Simulation summary

crystal, case, method, remark, result
a-Si₃N₄ with 4.3 NH₂/nm² and 4.3 NH/nm², "Cl atom (in Cl3Hf; bonded to Hf; one of 3 alike) of the adsorbed product of the step N-H* + HfCl4 → N-HfCl3* + HCl, coverage 0.86 per nm²", r2SCAN+rVV10, "one small patch, and a learned potential made the glass; the surface is metastable, as it has a lower form; the product may have lower forms", bond length Cl-Hf 2.41 Å; height above the adsorbate-free surface's top heavy atom 0.3 Å
"silanol-terminated SiO₂ (α-cristobalite, (101) face) with 4.9 single ≡Si–OH sites per nm²", "Cl atom (in Cl2Hf; bonded to Hf; one of 2 alike) of the adsorbed product of the step O-H* + O-HfCl3* → (O)2HfCl2* + HCl (earlier: HfCl4 binds at O-H and loses Cl as HCl), coverage 0.61 per nm²", r2SCAN+rVV10, the product may have lower forms, bond length Cl-Hf 2.31 Å; height above the adsorbate-free surface's top heavy atom 2.5 Å
"AlN(10-10), with one OH on each top Al and one H on each top N", "Cl atom (bonded to Hf; one of 4 alike) of intact adsorbed HfCl4, coverage 1.08 per nm²", r2SCAN+rVV10, "the surface is metastable, as it has a lower form", bond length Cl-Hf 2.35 Å; height above the adsorbate-free surface's top heavy atom 3.1 Å
bare (110)-oriented molybdenum surface, "Cl atom (in C10H9ClHf; bonded to Hf, and to 3 Mo of the surface) of reacted HfCp2Cl2 (split into C10H9ClHf (on Mo), H (on Mo) and Cl (on Mo)), coverage 0.89 per nm²", r2SCAN+rVV10, other products may be lower, bond length Cl-Hf 2.73 Å; shortest bond length Cl-Mo (to the surface) 2.59 Å; longest bond length Cl-Mo (to the surface) 2.77 Å; height above the adsorbate-free surface's top heavy atom 2.1 Å
bare (111)-oriented aluminum surface, "Cl atom (bonded to Hf, and to Al of the surface; one of 2 alike) of intact adsorbed HfCl4, coverage 0.91 per nm²", r2SCAN+rVV10, -, bond length Cl-Hf 2.54 Å; bond length Cl-Al (to the surface) 2.38 Å; height above the adsorbate-free surface's top heavy atom 2.7 Å
amorphous HfO₂ with 6.7 OH groups/nm², "Cl atom (bonded to Hf of the surface) of reacted SiCl4 (split into Cl3Si (on O) and Cl (on Hf)), coverage 0.84 per nm²", r2SCAN+rVV10, "one small patch, and a learned potential made the glass; other products may be lower", bond length Cl-Hf (to the surface) 2.59 Å; height above the adsorbate-free surface's top heavy atom -1.1 Å
bare GaN(101̄0) surface, "Cl atom (in Cl3Hf; bonded to Hf, and to Ga of the surface; one of 2 alike) of the adsorbed product of the step HfCl4 → HfCl3* + Cl*, coverage 1.01 per nm²", r2SCAN+rVV10, the product may have lower forms, bond length Cl-Hf 2.53 Å; bond length Cl-Ga (to the surface) 2.41 Å; height above the adsorbate-free surface's top heavy atom 2.1 Å
hydroxylated α-Al₂O₃(0001) surface with 15.3 bridging OH groups per nm², "Cl atom (in ClHf; bonded to Hf) of the adsorbed product of the step O-H* + (O)2HfCl2* → (O)3HfCl* + HCl (earlier: HfCl4 binds at O-H and loses Cl as HCl, then the grafted group loses Cl as HCl to another O-H), coverage 0.73 per nm²", r2SCAN+rVV10, the product may have lower forms, bond length Cl-Hf 2.39 Å; height above the adsorbate-free surface's top heavy atom 3.2 Å
unpassivated silicon (100) in the p(2×2) tilted-dimer structure, "Cl atom (bonded to Hf, and to Si of the surface; one of 2 alike) of intact adsorbed HfCl4, coverage 0.85 per nm²", r2SCAN+rVV10, "at best metastable, as a reacted form is lower", bond length Cl-Hf 2.54 Å; bond length Cl-Si (to the surface) 2.28 Å; height above the adsorbate-free surface's top heavy atom 1.6 Å